Simulation summary

Compound  Symmetry  Case  Functional  Remark  Work function [eV]  observed
MoNi2  Cmcm  (001) surface, 8.3 Å film  r²SCAN  -  4.99  -
Zr2ZnAl  I4/mmm  (100) surface, 8.6 Å film  r²SCAN  -  3.79  -
Sc3BiTe2  Immm  (001) surface plane, thickness t = 6.2 Å  optB86b-vdW  -  3.36  -
HfZr5In4  P4/mmm  (110) surface, 8.8 Å film  HISS  -  4.00  -
ScAuSn  -  (10-10)-oriented film, film thickness ~8 Å, plane indexed on the ordered lattice  mBEEF  -  4.67  -
Ni2AlP  P21/c  (010) surface, 13.6 Å film  PBEsol  -  4.74  -
BaNiF6  -  (11-20)-oriented film, ~11 Å thick, outermost F replaced by Cl  r²SCAN  -  6.41  -
WCo5Pt6  Cmmm  (010) surface plane, thickness t = 17.0 Å  PBEsol  -  5.14  -
MnCoGe  P6_3/mmc  (10-10) surface plane, thickness t = 13.9 Å  r²SCAN  doubtful  4.67  -
HfIrCoIn  F-43m  (110) surface plane, thickness t = 9.0 Å  PBEsol  -  4.30  -
Nb3Ru4Al  P4/mmm  (110) surface plane, thickness t = 6.5 Å  PBEsol  -  4.57  -
Pt  I4/mmm  (110) surface, 11.9 Å film  OFR2  -  5.55  Pt (Fm-3m): work function = 5.67 eV (single crystal, (110) face)
BaPdP  I4_1md  (100) surface plane, thickness t = 4.4 Å  PBEsol  -  2.08  -
YCu4  I4/mmm  (001) surface plane, thickness t = 8.9 Å  r²SCAN  -  3.46  -
Pd2NiSb6  P-31m  (10-10) surface plane, thickness t = 22.9 Å  HSE06  -  4.71  -
Pd2AuIn2  P4/mbm  (100) surface plane, thickness t = 3.7 Å  v2-sregTM  -  4.52  -
Hf4NiSn  P4/mcc  (101) surface plane, thickness t = 8.4 Å  r2SCAN+rVV10  -  3.81  -
Rh2ZnIn2  P4/mbm  (100) surface plane, thickness t = 9.8 Å  r2SCAN+SOC  -  4.28  -
NpAs  Fm-3m  (001) surface, 11.4 Å film  PBEsol+SOC  -  3.78  -
Pd4AuZn5  P4/mmm  (110) surface plane, thickness t = 4.1 Å  HSE06  -  4.48  -
Y3Au2Ga  P4/mmm  (110) surface plane, thickness t = 7.5 Å  SG4  -  3.36  -
La5AgZn4  -  (110)-oriented film, ~8 Å thick, outermost Ag replaced by Au  HSE06  -  3.13  -
Mg3Sc3Pd2Au  -  (10-10)-oriented film, ~12 Å thick, indexed on the ordered crystal's axes, outermost Mg replaced by In  vdW-DF-cx  -  3.37  -
CoNi3Al3  Imm2  (100) surface plane, thickness t = 6.6 Å  PBEsol  -  4.46  -
CaLaS2  -  (110) film, about 12 Å thick ({100} on the underlying cubic axes), with Pb for the outermost Ca  WC  -  2.21  -
SrNiCu2  R3m  (11-20) surface, 4.1 Å film  HSE06  -  3.60  -
Zr4NiGa  I422  (100) surface plane, thickness t = 13.3 Å  LDA  -  3.37  -
CoPdAu2Sn4  C2/m  (010) surface, 6.2 Å film  WC  -  4.31  -
Heusler NbCo2Al  -  (110) surface plane, thickness t = 8.3 Å  LDA  doubtful  4.71  -
YZn3  -  (001)-oriented film, roughly 10 angstroms thick  PBEsol  -  3.31  -
La2Pt3NiIn2  P3m1  (11-20) surface plane, thickness t = 9.1 Å  r2SCAN+rVV10  -  3.63  -
Zr6Al2P  P-62m  (10-10) surface plane, thickness t = 19.5 Å  HSE06  -  3.66  -